Computed values

| Formula | System | Method | Remark | Mean ICOHP of the intact back bonds to Ru before the modification (surface Ru bonded to 3 F of the added atoms) [eV] | Mean ICOHP of the intact back bonds to Ru after the modification (surface Ru bonded to 3 F of the added atoms) [eV] |
|---|---|---|---|---|---|
| Ru(0001) slab, initially bare, with F surface coverage of 15.9 atoms per square nanometre | 0.76 nm² cell | r2SCAN+rVV10 | from a provisional projection | -1.57 | -1.40 |